Simulation summary

We ran ωB97M-V/C-PCM//B3LYP-D4 with no outer waters on the formation of [ZrCl<sub>3</sub>(H<sub>2</sub>O)<sub>4</sub>]⁺ from [ZrCl<sub>2</sub>(H<sub>2</sub>O)<sub>6</sub>]²⁺ and Cl⁻ in aqueous solution with release of 2 H<sub>2</sub>O (remark: the same calculation in ωB97M-V/SMD missed its lab check) and found that its lg K for complex formation at 25 °C is 10.3.

When the formation of [MnF(H<sub>2</sub>O)<sub>5</sub>]²⁺ from [Mn(H<sub>2</sub>O)<sub>6</sub>]³⁺ and F⁻ in aqueous solution with release of H<sub>2</sub>O is calculated with PBE0-D3(BJ)/SMD//B3LYP-D4 with 12 explicit outer waters (remark: the same calculation in ωB97M-V/SMD missed its lab check; the method's mean absolute error on like measurements is 2.2 log units), the lg K for complex formation at 25 °C is 5.4.

When [Ga(H<sub>2</sub>O)<sub>6</sub>]^3+ + CH<sub>5</sub>N <=> [Ga(CH<sub>5</sub>N)(H<sub>2</sub>O)<sub>5</sub>]^3+ + H<sub>2</sub>O (aqueous) (ligand, in any protonation state: methylamine) is calculated with ωB97M-V/SMD//B3LYP-D4 with 12 explicit outer waters plus a DLPNO-CCSD(T) correction found without them (remark: the same calculation in ωB97M-V/SMD missed its lab check; the method's mean absolute error on like measurements is 2.3 log units), the lg K for complex formation at 25 °C is 7.7.

We ran DLPNO-CCSD(T)/CBS//B3LYP-D4 plus ωB97M-V/SMD solvation with no outer waters on the aqueous equilibrium [Sn(H2O)5]²⁺ + C3H3N2⁻ ⇌ [Sn(C3H4N2)(OH)(H2O)2]⁺ + 2 H2O (ligand, in any protonation state: pyrazole) (remark: the same calculation in ωB97M-V/SMD missed its lab check; the method's mean absolute error on like measurements is 9.5 log units) and found that its lg K for complex formation at 25 °C is 23.8.

We ran PBE0-D3(BJ)/SMD//B3LYP-D4 with 12 explicit outer waters on the binding of HPO<sub>4</sub>²⁻ to [La(H<sub>2</sub>O)<sub>9</sub>]³⁺ in water to give [La(HPO<sub>4</sub>)(H<sub>2</sub>O)<sub>7</sub>]⁺ and 2 H<sub>2</sub>O (ligand, in any protonation state: phosphate) (remark: the same calculation in ωB97M-V/SMD missed its lab check; the method's mean absolute error on like measurements is 2.2 log units) and found that its lg K for complex formation at 25 °C is 6.5.

When the aqueous equilibrium [Y(H2O)8]³⁺ + C6H4O2²⁻ ⇌ [Y(C6H4O2)(H2O)7]⁺ + H2O (ligand, in any protonation state: catecholate) is calculated with ωB97M-V/SMD//B3LYP-D4 with no outer waters (remark: this method missed its lab check; the method's mean absolute error on like measurements is 8.1 log units), the lg K for complex formation at 25 °C is 23.9 and the Δ<sub>r</sub>G° at 25 °C is -136.6 kJ mol⁻¹.

When the binding of C<sub>2</sub>O<sub>4</sub>²⁻ to [Al(C<sub>2</sub>O<sub>4</sub>)(H<sub>2</sub>O)<sub>4</sub>]⁺ in water to give [Al(C<sub>2</sub>O<sub>4</sub>)<sub>2</sub>(H<sub>2</sub>O)<sub>2</sub>]⁻ and 2 H<sub>2</sub>O (ligand, in any protonation state: oxalate) is calculated with PBE0-D3(BJ)/SMD//B3LYP-D4 with 12 explicit outer waters (remark: the same calculation in ωB97M-V/SMD missed its lab check; the method's mean absolute error on like measurements is 2.2 log units), the lg K for complex formation at 25 °C is 4.6.

We ran ωB97M-V/SMD//B3LYP-D4 with 12 explicit outer waters on the aqueous equilibrium [Co(H2O)6]²⁺ + NCS⁻ ⇌ [Co(NCS)(H2O)5]⁺ + H2O (ligand, in any protonation state: thiocyanate) (remark: this method missed its lab check; the method's mean absolute error on like measurements is 1.8 log units) and found that its lg K for complex formation at 25 °C is 4.8 and its Δ<sub>r</sub>G° at 25 °C is -27.1 kJ mol⁻¹.

We ran ωB97M-V/SMD//B3LYP-D4 with 12 explicit outer waters on [In(H<sub>2</sub>O)<sub>6</sub>]^3+ + CH<sub>4</sub>N<sub>2</sub>O <=> [In(CH<sub>4</sub>N<sub>2</sub>O)(H<sub>2</sub>O)<sub>5</sub>]^3+ + H<sub>2</sub>O (aqueous) (ligand, in any protonation state: urea) (remark: this method missed its lab check; the method's mean absolute error on like measurements is 1.8 log units) and found that its lg K for complex formation at 25 °C is 0.5 and its Δ<sub>r</sub>G° at 25 °C is -2.9 kJ mol⁻¹.

When the complexation equilibrium [Zn(H<sub>2</sub>O)<sub>6</sub>]²⁺ + C<sub>6</sub>H<sub>5</sub>O⁻ ⇌ [Zn(C<sub>6</sub>H<sub>5</sub>O)(H<sub>2</sub>O)<sub>5</sub>]⁺ + H<sub>2</sub>O in water (ligand, in any protonation state: phenolate) is calculated with ωB97M-V/SMD//B3LYP-D4 with 12 explicit outer waters (remark: this method missed its lab check; the method's mean absolute error on like measurements is 1.8 log units), the lg K for complex formation at 25 °C is 3.5 and the Δ<sub>r</sub>G° at 25 °C is -20.2 kJ mol⁻¹.

We ran LC-ωPBE-D3(BJ)/SMD//B3LYP-D4 with no outer waters on aqueous complex formation ([Cu(H<sub>2</sub>O)<sub>6</sub>]^2+ + HPO<sub>4</sub>^2- = [Cu(HPO<sub>4</sub>)(H<sub>2</sub>O)<sub>4</sub>] + 2 H<sub>2</sub>O) (ligand, in any protonation state: phosphate) (remark: the same calculation in ωB97M-V/SMD missed its lab check; the method's mean absolute error on like measurements is 8.8 log units) and found that its lg K for complex formation at 25 °C is 17.7.

When [Ir(H<sub>2</sub>O)<sub>6</sub>]³⁺ + NO<sub>3</sub>⁻ ⇌ [Ir(NO<sub>3</sub>)(H<sub>2</sub>O)<sub>5</sub>]²⁺ + H<sub>2</sub>O in water (ligand, in any protonation state: nitrate) is calculated with ωB97M-V/C-PCM//B3LYP-D4 with no outer waters (remark: the same calculation in ωB97M-V/SMD missed its lab check), the lg K for complex formation at 25 °C is 10.5.

We ran LC-ωPBE-D3(BJ)/SMD//B3LYP-D4 with no outer waters on the aqueous equilibrium [TeF5]⁻ + F⁻ ⇌ [TeF6]²⁻ (remark: the same calculation in ωB97M-V/SMD missed its lab check; the method's mean absolute error on like measurements is 8.8 log units) and found that its lg K for complex formation at 25 °C is -6.4.

We ran r2SCAN-D4/SMD//B3LYP-D4 with no outer waters on the aqueous equilibrium [Cu(H2O)6]²⁺ + P2O7⁴⁻ ⇌ [Cu(P2O7)(H2O)4]²⁻ + 2 H2O (ligand, in any protonation state: pyrophosphate) (remark: the same calculation in ωB97M-V/SMD missed its lab check; the method's mean absolute error on like measurements is 8.8 log units) and found that its lg K for complex formation at 25 °C is 34.7.

We ran LC-ωPBE-D3(BJ)/SMD//B3LYP-D4 with no outer waters on [Y(H<sub>2</sub>O)<sub>8</sub>]³⁺ + H<sub>2</sub>PO<sub>4</sub>⁻ ⇌ [Y(H<sub>2</sub>PO<sub>4</sub>)(H<sub>2</sub>O)<sub>7</sub>]²⁺ + H<sub>2</sub>O in water (ligand, in any protonation state: phosphate) (remark: the same calculation in ωB97M-V/SMD missed its lab check; the method's mean absolute error on like measurements is 8.8 log units) and found that its lg K for complex formation at 25 °C is 5.9.

When [Fe(H<sub>2</sub>O)<sub>6</sub>]^3+ + NH<sub>2</sub>OH <=> [Fe(NH<sub>2</sub>OH)(H<sub>2</sub>O)<sub>5</sub>]^3+ + H<sub>2</sub>O (aqueous) (ligand, in any protonation state: hydroxylamine) is calculated with ωB97M-V/C-PCM//B3LYP-D4 with no outer waters (remark: the same calculation in ωB97M-V/SMD missed its lab check), the lg K for complex formation at 25 °C is 10.6.